Simulation summary

Crystal & Symmetry & System & Functional & Result \\
\hline
Ti$_4$Co$_2$Al$_5$ & P2/m, monoclinic & - & MS-PBEl & D(E) averaged from about 0.4 eV below to about 0.4 eV above E$_F$ 0.548 states/eV per atom \\
Mg3Sc4Hf & P4/mmm & - & r²SCAN-L & D(E) averaged from about 0.4 eV below to about 0.4 eV above E$_F$ 1.103 states/eV per atom \\
Pd$_3$Ni$_3$GeSi$_5$ & P4mm, tetragonal & neutral $\mathrm{O_{i}}$ center, supercell size: 48 atoms & GGA-PBEsol & D(E) averaged from about 0.4 eV below to about 0.4 eV above E$_F$ 0.310 states/eV per atom \\
Zr3TiNb3N8 & R-3m & neutral Zr vacancy, 30-atom cell & HSE06 & D(E) averaged from about 0.4 eV below to about 0.4 eV above E$_F$ 0.175 states/eV per atom \\
ZrRhCuSi$_2$ & I$\bar{4}$m2, tetragonal & - & HSEsol & D(E) averaged from about 0.4 eV below to about 0.4 eV above E$_F$ 0.336 states/eV per atom \\
TiPtS$_4$ & P$\bar{3}$m1, trigonal & $\mathrm{In_{Ti}}$ center, site fraction 1/4 & LDA & D(E) averaged from about 0.4 eV below to about 0.4 eV above E$_F$ 0.221 states/eV per atom \\
IrPt$_4$Ni$_5$ & P4/mmm, tetragonal & - & GGA-PBEsol & D(E) averaged from about 0.4 eV below to about 0.4 eV above E$_F$ 1.516 states/eV per atom; spin polarisation near the Fermi level -17.72 %; max. atomic spin moment m$_s$ 0.632 μ_B \\
Ca$_2$Pd$_3$AuSi$_4$ & P$\bar{4}$m2, tetragonal & - & vdW-DF3-opt1 & D(E) averaged from about 0.4 eV below to about 0.4 eV above E$_F$ 0.472 states/eV per atom \\
Zr$_3$IrGa$_5$ & P31m, trigonal & neutral $\mathrm{Vac_{Zr}}$ center, supercell size: 27 atoms & HISS & D(E) averaged from about 0.4 eV below to about 0.4 eV above E$_F$ 0.226 states/eV per atom \\
Pt5SSe5Te4 & P3m1 & Br substituting for Se (site 2 of 5), 1 in 15 & rVV10 & D(E) averaged from about 0.4 eV below to about 0.4 eV above E$_F$ 0.384 states/eV per atom \\
SrAu$_4$Sb & F$\bar{4}$3m, cubic & neutral $\mathrm{B_{i}}$ center, supercell size: 24 atoms & HSE12s & D(E) averaged from about 0.4 eV below to about 0.4 eV above E$_F$ 0.247 states/eV per atom \\
RuCoAl$_2$ & Pmm2, orthorhombic & - & HSE06 & D(E) averaged from about 0.4 eV below to about 0.4 eV above E$_F$ 0.311 states/eV per atom \\